Calculated properties

Sc3Pt2Ag3 in No. 189 / MACE-MPA-0 (machine-learned potential) / bulk modulus B 80 GPa